According to SCAN, Li5PS [P4/mmm] has a computed energy band gap of 1.87 eV.
According to B3LYP, ordered Mg0.2Zn0.8S0.8Te0.2 [P1] (remark: doubtful: it includes the strain energy of another functional's geometry) has a formation energy referenced to the I-4 phases of Zn5S4Te and Mg5S4Te of 7.323 meV/atom.
According to HSE12s+SOC, Cr5MoSi2 [P-4m2] has a V/N of 11.5 A^3/atom.
At the HSE06 level, CaZnIn5 [P4/mmm] shows a computed energy band gap of 0.00 eV.